DFT results

With optB88-vdW//rev-vdW-DF2, we obtain for adsorbed CH3C(CH2)NCCH3 on θ-CuAl2(101) with mixed Al/Cu termination (remark: the same calculation in rev-vdW-DF2 missed its lab check) a formation energy referenced to gas-phase CH4, NH3 and H2 of 4.76 eV.

Calculations on the band of the Ge-H stretch of GeH bonded to Ge and two Si (one mode per cell) at the reacting site before the step O-H* + SiMe3(NMe2) → O-SiMe3* + HNMe2 on Si0.5Ge0.5(100), with OH on each dimer's Si and H on its Ge, on alternate sides of the row (1.2 nm² cell) with rev-vdW-DF2 (remark: one random arrangement of the alloy) yield a mean bond distance of the stretching bonds of 1.559 Å.

With r²SCAN, we obtain for an O atom (bonded to 2 In and 1 Ga; 3.39 Å from the defect) at interstitial H (charge +1; as a hydroxyl; nearest metals Zn at 2.3 Å, Ga at 2.6 Å, Ga at 2.7 Å, In at 2.9 Å and Zn at 2.9 Å) in amorphous In-Ga-Zn oxide (In:Ga:Zn = 1:1:4) (remark: not checked against measurements; a learned potential made the glass; without the cell's charged background, about 0.2 eV higher per unit of positive charge; with the core hole its sign may differ) an initial-state oxygen 1s core-electron binding energy minus its mean value in the film without defects of -0.20 eV and an O 1s binding energy shift without final-state effects, relative to the same atom in the absence of the defect of 0.20 eV.

With LAK on r2SCAN geometries, we obtain for a Zn atom (bonded to 4 O; 3.23 Å from the defect) at an O vacancy (charge +2; the missing O was bonded to 2 Ga and 1 Zn; nearest metals Ga at 2.0 Å, Ga at 2.1 Å, Zn at 2.1 Å, Ga at 2.2 Å and Ga at 3.2 Å) in amorphous gallium zinc oxide with an atomic Ga:Zn ratio of 1:1 (remark: such values missed their lab check; a learned potential made the glass; includes a lasting rearrangement of the glass) a ⁶⁷Zn NMR quadrupolar coupling parameter C_Q of -22.6 MHz.